Ta$_2$N (tantalum heminitride) [P$\bar{3}$m1], random distribution of S on the N sublattice, N-site fraction 9%, overall site fraction 3.0/100 | DFT (PBEsol) | typical distance from S to the nearest S 4.66 Å | typical distance from S to the nearest N 3.11 Å | typical distance from S to the nearest Ta 2.34 Å | typical distance from N to the nearest N 3.07 Å | typical distance from N to the nearest Ta 2.16 Å | typical distance from Ta to the nearest Ta 2.95 Å